Simulation summary

Formula, Symmetry, Theory, Remark, Top optical phonon [cm⁻¹]
Y₃Ru₂Al, "P4/mmm, #123", DFT (PBEsol), without LO-TO splitting, 244
GeSi₇, "P4̄m2, #115", GFN1-xTB (tight binding), without LO-TO splitting, 440
CaAu₄In₂Sn, "R3̄m, #166", PET-OMat-S (machine-learned potential), without LO-TO splitting, 174
LaAg₅, "F4̄3m, #216", DFT (PBEsol), without LO-TO splitting, 242
Sn₂TiGe₃Se₁₂, "P1, #1", MACE-MPA-0 (machine-learned potential), without LO-TO splitting, 283
Ga₇P₂As₂Sb₃, "R3m, #160", MACE-MPA-0 (machine-learned potential), without LO-TO splitting, 332
NaMg₂AlSe₄, "I4̄2m, #121", PET-OMat-S (machine-learned potential), without LO-TO splitting, 344
BaBi2S6, P-31m, MACE-MPA-0 (machine-learned potential), without LO-TO splitting, 259